compound  symmetry  system  method  remark  result
AuCu3In  Imma  (001) surface, 12.7 Å film  r2SCAN+SOC  doubtful: it includes the strain energy of another functional's geometry  surface energy 1.23 J/m²
AgF6V  C2/m  -  r2SCAN  doubtful  hole mass (harmonic mean over directions) 1.649 m_e